First-principles data

Crystal; Case; Functional; Remark; Core-level C 1s binding-energy shift (relative to C bonded to 3 C and Ru in gaseous Ru(EtCp)2) [eV]
a-HfO2 functionalized with OH at 6.7 groups/nm²; "C atom (in a molecule with no bond to the surface; bonded to 3 C and Ru; one of 2 alike) of intact adsorbed Ru(EtCp)2, adsorption density 0.84 nm⁻²"; PBEsol ΔSCF on r2SCAN+rVV10 geometries; "not checked against measurements; one small patch, and a learned potential made the glass"; -0.74